Calculated properties

At the PET-OMat-S (machine-learned potential) level, AuMoTa [Cmmm] shows an energy of formation of -0.04 eV/atom.

According to DFT (PBEsol), Zn2Cd2CaTe5 [R3m] has an energy of formation of -0.53 eV/atom.

At the PET-MAD-S 1.6 (machine-learned potential) level, Hf7TiN4 [Imm2] shows an energy of formation of -1.37 eV/atom.

According to DFT (LDA), NbTa2Se6H3 [Cm] (remark: doubtful: it includes the strain energy of another functional's geometry) has an energy of formation of -0.86 eV/atom.

At the DFT (PBEsol) level, ordered Hg0.5Zn0.5Se [Pna2_1] shows an energy of formation of -0.43 eV/atom.

At the DFT (PBEsol) level, GaCuLu [P6_3/mmc] shows an energy of formation of -0.51 eV/atom.

At the DFT (PBEsol) level, β-Mg2SiO4 shows an energy of formation of -2.85 eV/atom. As measured, it has a formation enthalpy of -2142 kJ/mol (β, 298 K).

At the DFT (r2SCAN) level, FeSc5Te6 [P-31m] shows an energy of formation of -1.14 eV/atom.

At the DFT (LDA) level, InAlGaBP4 [Pm] shows an energy of formation of -0.21 eV/atom.

At the DFT (PBEsol) level, NaLiS [F-43m] shows an energy of formation of -1.14 eV/atom.

According to PET-MAD-S 1.6+D3(BJ) (machine-learned potential), Zn3CaSe4 [R3m] has an energy of formation of -1.08 eV/atom.

According to hybrid DFT (HSE06), Mg6HgO7 [I4/mmm] (remark: doubtful: it includes the strain energy of another functional's geometry) has an energy of formation of -2.35 eV/atom.

At the DFT (r2SCAN) level, Y2PdAg [Fm-3m] shows an energy of formation of -0.61 eV/atom.

At the DFT (PBEsol) level, LuSi2NbO8 [I-4m2] shows an energy of formation of -3.01 eV/atom.

According to hybrid DFT (HSE06), MgCu2SiSe3Te [Cm] has an energy of formation of -0.61 eV/atom.

At the DFT (r2SCAN) level, NiPt3Co4 [C222] shows an energy of formation of -0.10 eV/atom.